DFT results

ordered In$_{0.5}$Sc$_{0.5}$BN$_{2}$ in I$\bar{4}$2m; LDA; theoretical smallest direct gap 2.205 eV
Fe3Cu4 in R3; r2SCAN; density of states within about 0.2 eV of the Fermi level 0.767 states/eV per atom; spin polarisation near the Fermi level -64.56 %; largest spin moment on one atom 2.788 μB